First-principles data

Crystal & Case & Theory & Remark & Result \\
\hline
surface reaction CH$_3$CHCH_ads → CH$_3$CCH_ads + H_ads on Ti$_5$Si$_3$(0001), Si/Ti termination & - & harmonic transition-state theory on RPBE//rev-vdW-DF2 & the program warned about an electronic state; no saddle, as the path falls straight to the products & log10 of the forward rate constant in s⁻¹ at 200 °C 12.3; log10 of the forward rate constant in s⁻¹ at 300 °C 12.3; log10 of the forward rate constant in s⁻¹ at 400 °C 12.3; log10 of the site-normalized backward rate constant in s⁻¹ at unit coverages, 300 °C -3.7 \\
O vacancy with added F near the amorphous HfO$_2$/amorphous Al$_2$O$_3$ interface & within non-crystalline HfO$_2$, 0.9 Å from interface no. 1 & HISS & one site in one model; not checked against measurements & energy required to remove the F atom to a free atom, with the Fermi level at the CBM of amorphous HfO$_2$ 4.88 eV \\
Al(CH3)3 adsorbed on Rh(100) & - & detailed balance with unit sticking on r2SCAN+rVV10//rev-vdW-DF2 & the same calculation in rev-vdW-DF2 missed its lab check on binding energies & log10 k$_{des}$ (s⁻¹) at 200 °C -10.6; log10 k$_{des}$ (s⁻¹) at 300 °C -5.5; log10 k$_{des}$ (s⁻¹) at 400 °C -1.9 \\
bare Ni(111) & ordered monolayer of the amine C12H27N (R-NH2 → RNH2*, R = dodecyl), 5.5 molecules per nm², 2 per cell & r2SCAN+rVV10 on rev-vdW-DF2 geometries & this kind of calculation missed its lab check; such changes were mostly too negative & work function difference (coated minus uncoated) -3.29 eV \\
O dangling bond (backed by one Si) with added H near the interface of amorphous SiO2 on monolayer MoS2 & within non-crystalline SiO$_2$, 0.8 Å from interface no. 2 & HISS & one site in one model; shallow levels aren't counted; a lower structure may be missing & thermodynamically stable charge state over the entire 1L-MoS$_2$ band gap 0.00 e \\
near-interface V_S–H complex for h-BN on single-layer MoS$_2$ & 1.5 Å from interface 1, on the MoS$_2$ monolayer side & HSE06+D3(BJ) & one site in one model & M$_{tot}$ (spin) for charge state -2 1 μB; distance from the H atom to its nearest bonded neighbor, Mo, in the -2 charge state 1.827 Å; partial charge of the hydrogen atom from intrinsic atomic orbitals, charge state -2 -0.17 e; maximum Hirshfeld spin moment on a single atom (Mo), charge state -2 0.67 μB \\
amorphous InGaZnO4 of low density (5.53 g/cm³) & O atom (neighbours Zn at 1.92 Å (which has 4 O), Zn at 1.96 Å (4 O), Zn at 2.01 Å (4 O), Ga at 2.08 Å (5 O)), defect-free, quenched sample 6, 1 eV broadening, energy scale calibrated to ZnO's measured peak & r2SCAN with a full core hole & such values missed their lab check; a learned potential made the glass & oxygen K-edge XAS onset (0.25 Mb cross-section threshold) 532.22 eV; intensity-weighted mean energy of the O K-edge absorption (528–548 eV) 538.85 eV; position of the 1st of 3 absorption peaks at the O K edge 534.3 eV; O K-edge photoabsorption peak location (no. 2 of 3) 539.1 eV; O K-edge XANES peak position (peak 3 of 3) 543.2 eV \\
amorphous In-Ga-Zn oxide (In:Ga:Zn = 1:4:1) & O atom (bonded to 3 Ga and 1 Zn; 2.95 Å from the defect) at an O vacancy (charge 0; the missing O was bonded to 1 In, 2 Ga and 1 Zn; nearest metals Ga at 1.5 Å, Zn at 1.8 Å, In at 2.3 Å, Ga at 2.8 Å and Zn at 3.1 Å) & LAK on r2SCAN geometries & such values missed their lab check; a learned potential made the glass & NQCC C_Q for ¹⁷O -3.38 MHz \\
one Re atom on free-standing monolayer 1H-WSe2 with O in place of one Se of the upper face & at its deepest site & r2SCAN+rVV10 & a lower state that displaces an atom of the sheet isn't counted & height above the mid-plane of the sheet 1.31 Å; Bader charge of Re 0.48 e; Hirshfeld moment on Re 0.17 μB; M$_{tot}$ 1 μB; r$_{min}$(Re–O) 1.98 Å; r$_{min}$(Re–W) 2.27 Å \\
ZnO & complex of substitutional gallium on the zinc site and substitutional silver on the zinc site, charge state 0 & r2SCAN & such values missed their lab check & initial-state O 1s BE shift vs. pristine bulk (one atom, 1.3 Å from defect center) 0.06 eV; initial-state chemical shift of the O 1s binding energy with respect to the defect-free host, averaged over 2 atoms located 2.5 Å from the center of the defect 0.65 eV; initial-state O 1s BE shift vs. pristine bulk (one atom, 2.7 Å from defect center) -0.57 eV; initial-state O 1s BE shift vs. pristine bulk (one atom, 2.8 Å from defect center) -0.48 eV; initial-state O 1s BE shift vs. pristine bulk (one atom, 3.4 Å from defect center) 0.57 eV; initial-state O 1s BE shift vs. pristine bulk (one atom, 3.7 Å from defect center) -0.58 eV \\
vacancy-compensated Tb-doped Pca2₁ ZrO$_2$, Tb on 12.5% of cation sites and vacancies on 3.12% of O sites & fully relaxed, single Zr$_{28}$Tb$_4$O$_{62}$ SQS & PBEsol & not checked against measurements; a more distorted form of the stress-free polar phase is lower & direction-averaged optical permittivity 5.31 \\
Mo(CO)6 adsorbate on tetragonal MoSi2(112) (Si termination) precovered with CH3 at 4.8 nm⁻² & periodic surface cell of 1.65 square nanometres & rev-vdW-DF2 & this method missed its lab check on clean surfaces; an adsorbed state may be short-lived; it binds differently on the clean surface & adsorption energy difference from the bare surface (positive if weaker) 0.21 eV \\